Simulation summary

We ran HISS on SrMgS2O8 in No. 148 and found that its bulk modulus is 59 GPa.

We ran PBEsol on Fr2NbSeCl5 in No. 107 and found that its bulk modulus is 11 GPa.

When La3AlS in Pm-3m is calculated with PBEsol, the bulk modulus is 57 GPa.

We ran MACE-MPA-0 (machine-learned potential) on Ag2SnGeAs2 in No. 1 and found that its bulk modulus is 30 GPa.